DFT results

Mg5Ta3N8 [R-3m], neutral N vacancy (next to 3 Mg and 3 Ta), 32-atom cell; r2SCAN meta-GGA; avg. 1NN radial relaxation around the defect (+ outward, − inward) 0.027 angstrom; maximum atomic displacement in the host lattice 0.041 angstrom
Rb2ZnAsH [P21/m]; DFT (PBEsol); B_0 20 GPa
Ca3IrIn3Ge2 [P31m]; r2SCAN meta-GGA; electronic DOS in a window of about ±0.4 eV centered on the Fermi energy 0.492 states/eV per atom
Cd6Sn2S4Te3Se [Fmm2]; DFT (PBEsol); electronic DOS in a window of about ±0.4 eV centered on the Fermi energy 0.164 states/eV per atom
TbRh2Ge2 [I4/mmm]; HSE06 hybrid DFT (remark: doubtful: the run may have ended in a false, metastable or unconverged electronic or spin state); electronic DOS in a window of about ±0.2 eV centered on the Fermi energy 1.003 states/eV per atom; spin polarization near the Fermi level -69.53 %; max. atomic spin moment m_s 5.922 μB [experimental value: ordered moment 9.4 μB (for Tb)]
La4BiAs2Te [P2/m], neutral Bi vacancy defect (VBi), 32-atom supercell, referenced to the pure elements; HSE06 hybrid DFT (remark: doubtful: it includes the strain energy of another functional's geometry); formation enthalpy 3.10 eV
CoCr2Te4(001) surface [C2/m], slab thickness = 11.6 Å; DFT-LDA; net spin moment 1.05 μB per atom
YNiP [P63/mmc], neutral Ni antisite on the Y site (NiY) (site 1 of 2), 36-atom supercell, referenced to the pure elements; HSE06 hybrid DFT (remark: doubtful: it includes the strain energy of another functional's geometry); formation enthalpy 4.42 eV